cubic tungsten [No. 229], bound vacancy–helium pair by RPBE on rescaled r²SCAN geometries (remark: not checked against measurements) -> log10 of the vacancies per host atom needed to trap half of the He (100 °C) -63.8, log10 of the vacancies per host atom needed to trap half of the He (400 °C) -35.0, log10 of the vacancies per host atom needed to trap half of the He (800 °C) -21.7